Computed values

Q: What does r²SCAN give for orthorhombic PdCu6Zn2 intermetallic (Immm, orthorhombic)?
A: The resistivity × MFP, worst axis is 9.25 ×10⁻¹⁶ Ω m².

Q: What does r²SCAN give for tetragonal Ta4NiP (tantalum nickel phosphide) (P4/mcc, tetragonal)?
A: The resistivity × MFP, worst axis is 22.6 ×10⁻¹⁶ Ω m².

Q: What does r²SCAN give for orthorhombic Mn3Pt intermetallic (Pmmn, orthorhombic)?
A: The resistivity × MFP, worst axis is 58.9 ×10⁻¹⁶ Ω m².

Q: What does r²SCAN give for hexagonal Sc3Co2RuSn3 intermetallic (P-62m, hexagonal)?
A: The resistivity × MFP, worst axis is 44.9 ×10⁻¹⁶ Ω m².